[PBEsol ΔSCF on r2SCAN+rVV10 geometries] TiO₂(001) (anatase, hydroxylated, terminal OH at 4.7 nm⁻²), surface Ti atom (bonded to 5 O, and to N of the adsorbate; 1.5 Å below the adsorbate-free surface's top heavy atom) beside intact adsorbed imidazole, at a coverage of 0.78/nm² (remark: the real surface's full reconstruction is left out; its calibration, in a metal, may not carry over; less sure for a transition metal in a compound): binding energy Eb of the titanium 2p3/2 level with respect to the vacuum level of the surface without adsorbates (calibrated to one measured line) = 463.05 eV